Calculated properties

InAl3N4 in Pm, No. 6, neutral vacancy on the N sublattice (site 3 of 8), relative to the pure elements, supercell of 32 atoms / r²SCAN+D3(BJ) (remark: doubtful: it includes the strain energy of another functional's geometry) / formation energy: 4.09 eV
SrYZn2Ga2 in P-3m1 / DFT-PBEsol / density of states within about 0.2 eV of the Fermi level: 0.391 states/eV per atom / shear modulus (Hill average): 41.57 GPa / Young's modulus (Hill average): 100.4 GPa / elastic constant C11: 144.9 GPa / elastic constant C12: 23.96 GPa / elastic constant C13: 30.34 GPa
Al4CO4 in Cmc21, No. 36, Pt replacing Al (site 1 of 3), substituted fraction x = 1/24 / M06-SX (remark: doubtful) / theoretical widest gap near the Fermi level: 1.962 eV
KFeFCl2 in P4/mmm, No. 123 / MS0 / theoretical gap between filled and empty levels: 1.892 eV
AlB2PAs2 in Imm2, No. 44, (1 0 0) surface plane, film 7.0 angstroms in thickness / DFT (LDA) / electron affinity: 4.94 eV
CaV2O6 in C2/m, No. 12, Ga replacing vanadium, substituted fraction x = 1/6 / DFT-HSE06 / theoretical gap between filled and empty levels: 2.504 eV / net spin moment of the cell: 2 μB / largest spin moment on one atom: 0.843 μB
ScAu8Ga2 in P-1, No. 2, (0 0 1) surface plane, film 14.8 angstroms in thickness / DFT-PBEsol / mean distance to the nearest neighbour: 2.669 Å / distance between the film's outermost nuclei: 13.49 Å / shortest distance between two atoms: 2.585 Å
Pb4Cd2Te5Se in C2/m / DFT-PBEsol (remark: doubtful: the cell and its end members may not have kept one structure) / energy of mixing from Pb2CdSe3 and Pb2CdTe3 in the Immm structure: 7.264 meV/atom
Pd4GaAl3 in R3, neutral Pd vacancy (13-fold site), 32-atom cell / DFT-r2SCAN / mean outward shift of the defect site's first shell of neighbours: -0.040 Å / largest shift of a host atom: 0.131 Å
La3Au2Ag3 in P-62m, No. 189, neutral interstitial H atom, 24-site supercell / DFT-r2SCAN / largest shift of a host atom: 0.124 Å
NaZr2TiF11 in C2/m, neutral O interstitial, 30-atom cell, from the pure elements / DFT-HSE06 (remark: doubtful: it includes the strain energy of another functional's geometry) / formation energy: -4.55 eV
Mg14MnGa in P-6m2, No. 187, neutral vacancy on the Mg sublattice (next to 10 Mg and 2 Mn), 48-site supercell / DFT-PBEsol (remark: doubtful) / net spin moment of the cell: 10.93 μB
Rh3In3Ga in R-3m, No. 166 / N12 / density of states within about 0.4 eV of the Fermi level: 0.516 states/eV per atom
Sr2RhAuN in P4/mmm, No. 123 / DFT-r2SCAN / density of states within about 0.4 eV of the Fermi level: 0.368 states/eV per atom / shear modulus (Hill average): 37.21 GPa / Young's modulus (Hill average): 95.72 GPa / elastic constant C11: 116.0 GPa / elastic constant C12: 28.16 GPa / elastic constant C13: 37.57 GPa
TiVSn in I4/mmm, No. 139, (0 0 1) surface plane, film 21.4 angstroms in thickness / SCAN+rVV10 (remark: doubtful: it includes the strain energy of another functional's geometry) / surface energy: 1.17 J/m²
Ga2TeSe, neutral Ga-on-Te antisite defect in a sheet, 32-site supercell / DFT (LDA) (remark: doubtful) / work function: 5.02 eV
La2Zn3Al6 in P-62m, No. 189, (10-10) surface plane, film 6.7 angstroms in thickness / r²SCAN+SOC / work function: 3.68 eV
Cu in Fm-3m, No. 225, substitutional Bi impurity, substituted fraction x = 1/27 / DFT-r2SCAN / lattice constant a: 3.640 Å / mean distance from the doped site to its 12 nearest neighbours: 2.668 Å / change in volume per atom: 5.318 %
VGaO3 in Cmcm, No. 63, (0 1 0) surface plane, film 12.1 angstroms in thickness / DFT-PBEsol (remark: not the ground state) / work function: 3.41 eV
MgZnSi2O6 in C2/c, No. 15, (1 1 0) surface plane, film 12.9 angstroms in thickness / DFT (LDA) / electron affinity: 3.81 eV
Zr2TiPdTe8, neutral Ti-on-Zr antisite (site 2 of 2) in a sheet, 36-atom cell / DFT-r2SCAN / height between the outermost atoms: 3.594 Å / mean outward shift of the defect site's first shell of neighbours: -0.124 Å / largest shift of a host atom: 0.300 Å
BaSr3Ti4O12 in P4/mmm, No. 123, K replacing Sr (site 1 of 2), substituted fraction x = 1/6 / PET-OMat-S (machine-learned potential) / substitution energy: 3.85 eV
Ba2AgAuAs2 in P-6m2, No. 187, neutral vacancy on the Ag sublattice, relative to the pure elements, supercell of 24 atoms / DFT (LDA) (remark: doubtful: it includes the strain energy of another functional's geometry) / formation energy: 0.81 eV
MnS2 in R-3m, No. 166, 2D form, 1 ML / rVV10 / net magnetic moment: 0.98 μB per atom